Computed values

crystal, symmetry, case, theory, remark, result
NbW3Mo2, No. 74, "(1 1 0) slab, 4.0 Å thick", hybrid DFT (HSE06), -, work function 4.17 eV
BaPdCuGa2, No. 129, "(1 1 0) slab, 8.7 Å thick", hybrid DFT (HSE06), -, work function 3.06 eV
TaPt12Al3, No. 123, "neutral B in an interstitial position, 32 atoms/cell", DFT (PBEsol), -, density of states within about 0.4 eV of the Fermi level 0.329 states/eV per atom
Ru2Pt5AgAl7, No. 8, -, hybrid DFT (HSE06), -, density of states within about 0.4 eV of the Fermi level 0.409 states/eV per atom
Sc4CP2, No. 55, "(0 1 0) slab, 5.2 Å thick", vdW-DF3-opt2, doubtful: it includes the strain energy of another functional's geometry, surface energy 1.85 J/m²
Hf2Se3, C2/c, -, DFT (r2SCAN), -, volume 22.4 Å³ per atom
SrInGaS4, I222, -, r2SCAN+D3(BJ), -, median energy of the optical transitions 6.515 eV
NiBi2F8, -, "neutral F vacancy defect (next to 2 Ni) in a sheet, 33 atoms/cell", LDA+U, doubtful, electron affinity 5.03 eV
Zr3VS8, R-3m, "sheet, 2 layers", HSEsol, -, net magnetic moment 0.08 μB per atom
TaGaOCl4, -, "Br incorporated on the Cl sublattice in a sheet, sublattice concentration 1/16", hybrid DFT (HSE06), -, lattice constant a 3.896 Å; lattice constant b 7.245 Å; height between the outermost atoms 3.540 Å; mean distance from the doped site to its nearest neighbour 2.599 Å; change in area per atom 0.434 %
Sc3CuZn3Si2, No. 189, -, vdW-DF-cx, -, formation energy -0.69 eV per atom
InAl2BP4, No. 6, "neutral Al vacancy defect (site 1 of 2), 32 atoms/cell", DFT (r2SCAN), -, mean outward shift of the defect site's first shell of neighbours -0.264 Å; largest shift of a host atom 0.688 Å
CaCu2Al, -, "film, in (11-20) orientation,, thickness ≈ 10 Å, Si substituted for the outermost Al", DFT (PBEsol), -, density of states within about 0.2 eV of the Fermi level 0.486 states/eV per atom
CrRu3, No. 59, "(1 0 0) slab, 8.4 Å thick", vdW-DF3-opt1, doubtful: it includes the strain energy of another functional's geometry, surface energy 2.83 J/m²
Mg2AgInSe4, I-42m, -, MS-B86bl, -, calculated widest gap near the Fermi level 1.560 eV; calculated gap between filled and empty levels 1.560 eV
MoVSe4, No. 51, "neutral Mo vacancy defect, 24 atoms/cell", DFT (LDA), -, density of states within about 0.4 eV of the Fermi level 0.571 states/eV per atom; net spin moment of the cell 0.001 μB; largest spin moment on one atom 0.001 μB